Simulation summary

We ran r2SCAN+rVV10 on the reaction [C2H3O2]* + MoCl5 → Cl* + [C2H3O2]MoCl4* at a full inhibitor layer of acetic acid (bound by AcOH → C2H3O2* + ½ H2; 7.2 per nm²), less one molecule per cell, on clean Pt(111) (1.67 nm² cell) and found that its Bader charge of the reacting Pt atom at the transition state is 0.06 e, its Bader charge of the reacting O atom at the transition state is -1.13 e, its Bader charge of the reacting Mo atom at the transition state is 2.15 e and its Bader charge of the reacting Cl atom at the transition state is -0.50 e.